| compound | system | method | remark | IR band intensity per simulation cell (electric field along the surface normal) [km/mol] |
|---|---|---|---|---|
| α-cristobalite SiO$_{2}$(101) surface with 4.9 single silanol groups per nm² | band of the O-C stretch of CH3 bonded to O (one mode per cell) at the reacting site after the step O-H* + Hf(MeCp)2Me(OMe) → O-Hf(MeCp)Me(OMe)* + MeCpH, 1.6 nm² surface cell | DFT (PBEsol) | not checked against measurements; the product may have lower forms | 8.5 |
| amorphous InGaZnO4 with 6.9 OH per nm² | band of the symmetric C-H stretch of CH3 bonded to C (2 modes per cell) at the reacting site before the step O-H* + O-SiH2(NEt2)* → (O)2SiH2* + HNEt2 (earlier: SiH2(NEt2)2 binds at O-H and loses NEt2 as HNEt2), 1.2 nm² cell | DFT (PBEsol) | not checked against measurements; one small patch, and a learned potential made the glass | 10 |